Simulation summary

With r²SCAN, we obtain for C20H26CdN4O12S2 (#2) a r2SCAN gap without SOC of 2.57 eV.
With r²SCAN, we obtain for AuLa3SiS7 (#173) a G of 34.4 GPa, an E of 88.3 GPa, a transverse contraction ratio of 0.28, a calculated density of 5.18 g/cc, an inverse volume compressibility of 67.5 GPa and a universal anisotropy factor A_U of 0.01.
With r²SCAN, we obtain for Zn5FeTi6 (#71) an unscreened plasma frequency of 1.48 eV, an rms Fermi velocity ⟨v_F²⟩^(1/2) of 1.54 ×10⁵ m/s, a ρλ of 38.2 ×10⁻¹⁶ Ω m², an ω_p,min of 1.32 eV, a maximum plasma energy ħω_p of 1.71 eV and a ρλ along the most favorable axis of 29.9 ×10⁻¹⁶ Ω m².
With r²SCAN+rVV10, we obtain for ordered K0.5Li0.5AgCl3 (#1) an ε″ (interband, 3 eV) of 1.4 and an ε″ (interband, 5 eV) of 0.17.
With r²SCAN, we obtain for Pt2RhY (#123) an ε″ (interband, 0.5 eV) of 24, an ε″ (interband, 0.75 eV) of 32, an ε″ (interband, 1 eV) of 29, an ε″ (interband, 1.25 eV) of 33, an ε″ (interband, 1.5 eV) of 33 and an ε″ (interband, 2 eV) of 14.
With r²SCAN, we obtain for AlIr4MgSc2 (#123) an unscreened plasma frequency of 5.46 eV, an rms Fermi velocity ⟨v_F²⟩^(1/2) of 7.33 ×10⁵ m/s, a ρλ of 13.0 ×10⁻¹⁶ Ω m², an ω_p,min of 5.42 eV, a maximum plasma energy ħω_p of 5.54 eV and a ρλ along the most favorable axis of 12.5 ×10⁻¹⁶ Ω m².
With HSE, we obtain for ZrH2S (R3m) a computed VBM–CBM gap of 0.77 eV.
Calculations on CsCoRuCl6 (C2) with r²SCAN+U+rVV10 yield a largest local spin moment inside an integration sphere of 2.67 μ_B.
With r²SCAN with spin–orbit coupling, we obtain for YP5O14 (#15) a r2SCAN gap with SOC of 6.30 eV.
Calculations on Ag2Ca5 (#15) with r²SCAN yield an average Bader volume per Ca atom of 21.3 Å3 and an average Bader volume per Ag atom of 63.3 Å3.
With r²SCAN, we obtain for SrC2 (#12) an electron effective mass m_n* (density of states) of 1.0 m0, an effective density of states for electrons at room temperature of 2.5e+19 cm^-3, a CB1–CB2 separation of 2.27 eV, a hole mass of 6.4 m0, a m_dh* of 12 m0 and an effective density of states in the valence band at room temperature of 1e+21 cm^-3.
Calculations on CuAg2RbBr4 (#31) with r²SCAN+rVV10 yield a computed minimum direct band gap of 1.06 eV.
With r²SCAN, we obtain for GaDy3O6 (#36) an incompressibility of 157 GPa.
With r²SCAN, we obtain for ZnBa2Si (#11) an electron occupation of the 5p subshell per barium atom of 6.0, a centroid of the occupied Ba 5p PDOS (E_F = 0) of -14.20 eV, an electron occupation of the 3d subshell per zinc atom of 10, a centroid of the occupied Zn 3d PDOS (E_F = 0) of -7.32 eV, an electron occupation of the 3p subshell per silicon atom of 4.3 and a centroid of the occupied Si 3p PDOS (E_F = 0) of -1.55 eV.
With r²SCAN, we obtain for the 99Ru Mössbauer spectrum of Sr2Ru2Si2C (C2/m) a δ_IS (Ru, rel. to Ru metal) of -0.05 mm/s, a Ru quadrupole coupling constant of -0.14 mm/s, an electric field gradient V_zz at Ru of -1.75 ×10²¹ V/m² and an EFG asymmetry (Ru) of 0.90.
With r²SCAN, we obtain for Al4ZnFe3 (#123) an electric field gradient V_zz at Zn of 3.43 ×10²¹ V/m², an EFG asymmetry (Zn) of 0.00, a Zn quadrupolar coupling constant C_Q (absolute value) of 10.1 MHz, a highest nuclear quadrupole resonance frequency of zinc of 3.04 MHz, an electric field gradient V_zz at Al of 0.64 ×10²¹ V/m² and an EFG asymmetry (Al) of 0.79.